Sc₃In₂N₅ (space group Immm), titanium atom occupying a scandium lattice site (site 1 of 2), 1 in 9
functional: DFT (LDA)
energy of substitution: 1.18 eV